silver diffusing through bulk iridium by PBEsol (remark: the same calculation in r2SCAN missed its lab check) → energy of the substitutional Ag above the most stable state of Ag there 0.00 eV, energy of the pair of substitutional Ag and a vacancy on Ir sites above the most stable state of Ag there 1.69 eV